First-principles data

Crystal  Space group  Method  Remark  Ratio of bulk to shear moduli (K/G)  Longitudinal sound velocity vL [km s⁻¹]  Transverse elastic wave velocity vt [km s⁻¹]  vm [km s⁻¹]  Characteristic Debye temperature Θ [K]  Minimum phonon thermal conductivity [W m⁻¹ K⁻¹]
Gd₁₆Ir₄In₄O  F4̄3m, cubic  r²SCAN  metallic, and in good metals electrons carry most of the heat  2.24  3.37  1.78  2.00  201  0.44